| Crystal | Space group | System | Method | Formation energy [eV] |
|---|---|---|---|---|
| Gd5Rh11 | F-43m | neutral Rh vacancy, Rh-rich | r²SCAN | 0.21 |